First-principles data

Formula; Functional; Electronic density of states near the Fermi level (within about 0.2 eV) [states/eV per atom]; Mean carrier speed at the Fermi energy [10⁵ m/s]; Hill shear modulus [GPa]; Young's modulus (Voigt–Reuss–Hill average) [GPa]; Elastic stiffness coefficient c11 [GPa]; Elastic stiffness coefficient c12 [GPa]; measured
fcc Pt; DFT-PBE; 1.875; 4.117; 53.39; 149.5; 307.3; 220.8; shear modulus = 61 GPa (polycrystal, 291 K, pure, cast), Young's modulus = 169 GPa (polycrystal, 293 K, annealed at 700 C, dynamic), C11 = 346.7 GPa (cubic, single crystal), C12 = 250.7 GPa (single crystal, 300 K)